When PbLa2I2 (#164) is calculated with HSE06 hybrid DFT, the calculated direct band gap is 0.70 eV.
Experiment gives MgSiP2 (I-42d) a band gap of 2.03 eV (chalcopyrite). We ran HSE06 hybrid DFT on chalcopyrite magnesium silicon phosphide (#122) and found that its calculated direct band gap is 2.00 eV.